Calculated properties

Q: What does PBEsol give for MgPtSn (F-43m)?
A: The D(E) averaged from about 0.4 eV below to about 0.4 eV above EF is 0.424 states/eV per atom.